Computed values

compound, symmetry, method, result
MgZnSi2O6, R3, rigid-ion Morse (force field), shear modulus (Hill average) 73.38 GPa; Young's modulus (Hill average) 197.7 GPa; highest zone-centre vibration of the computed cell 918.5 cm⁻¹; energy of mixing from ZnSiO3 and MgSiO3 in the R32 structure -0.184 meV/atom; Poisson's ratio (Hill average) 0.347; longitudinal speed of sound in a polycrystal 8.395 km/s
trigonal Ga2AlAsSb2, P3m1, SevenNet-l3i5 (machine-learned potential), shear modulus (Hill average) 20.08 GPa; Young's modulus (Hill average) 52.00 GPa; elastic constant C11 68.20 GPa; elastic constant C12 27.25 GPa; elastic constant C13 27.22 GPa; elastic constant C33 81.45 GPa
hexagonal TiSiC2, P6_3mc, SevenNet-0 (machine-learned potential), shear modulus (Hill average) 68.00 GPa; Young's modulus (Hill average) 182.5 GPa; elastic constant C11 319.2 GPa; elastic constant C12 161.3 GPa; elastic constant C13 143.5 GPa; elastic constant C33 228.8 GPa
hexagonal TiMoN2, P-6m2, MACE-MPA-0 (machine-learned potential), shear modulus (Hill average) 140.6 GPa; Young's modulus (Hill average) 371.5 GPa; elastic constant C11 580.6 GPa; elastic constant C12 240.0 GPa; elastic constant C13 189.9 GPa; elastic constant C33 723.8 GPa